Computed values

Within r2SCAN meta-GGA, Ti3NiZn2 (space group P4/mmm) is found to have a shear modulus of 53 GPa and an E of 141 GPa. FeNi₈ (space group I4/mmm) was studied in r2SCAN meta-GGA, where its shear modulus equals 108 GPa and its E equals 279 GPa. The (111) surface of Heusler Ni2NbGa (space group Fm-3m) (no spin) was studied in r2SCAN+rVV10, where its surface energy per unit area equals 2.34 J m-2. GeOsTi(101) (space group Ima2) was studied in r2SCAN meta-GGA, where its surface energy per unit area equals 1.88 J m-2. Within r2SCAN meta-GGA, Ni₂Si₃U (space group I4/mmm) is found to have a maximum on-site magnetic moment of 1.98 μB, a saturation magnetisation μ_0M_s of 0.00 T, an abs(P(EF)) of 0.00 % and a ferromagnetic stabilization energy relative to the lowest competing magnetic order of -38 meV per magnetic atom. TaNbV2Ni2 (space group Amm2) was studied in r2SCAN meta-GGA, where its magnetic moment equals 0.00 μB/atom. As₃GeLi₅(100) (space group C2/c) was studied in RPBE, where its hydrogen adsorption energy calculated with the RPBE functional equals 0.05 eV, its sulfur adsorption energy calculated with the RPBE functional equals -0.43 eV and its difference in energy of adsorption (H minus S) at the GGA-RPBE level equals 0.48 eV. Al₂Li₃O₆V(131) (space group C2/m) was studied in r2SCAN meta-GGA (remark: with the H2O split), where its E_ads(H₂O) on a metal or metalloid ion equals -0.94 eV and its CO adsorption energy minus H₂O adsorption energy on a metal/metalloid cation equals 0.00 eV.